Simulation summary

4H-silicon carbide, complex formed by chlorine substituting for carbon and vanadium substituting for silicon, 4H polytype, charge +2, spin 1, on the quasi-cubic site of C and the quasi-cubic site of Si, about C3v symmetry, nucleus: C with 4 Si at 1.87 to 1.89 Å, 4.02 Å from the atom with the most spin, mean of 6 alike | DD-PBE0 on HSE06 geometries | ¹³C isotropic hyperfine parameter a_iso 3.48 MHz | axial component b of the carbon-13 hyperfine tensor (A∥ = a + 2b) 0.54 MHz | N↑ − N↓ in the atom's Voronoi cell 0.007 electrons